[r2SCAN] PdPtAuSn [I-4m2, #119]: real part ε_1 of the complex permittivity for 633 nm light = -0.75, imaginary part of the dielectric constant at a wavelength of 633 nm = 13
[r²SCAN+U] Ba2CaFeO6 [Fm-3m, #225]: volume = 14.0 Å³/atom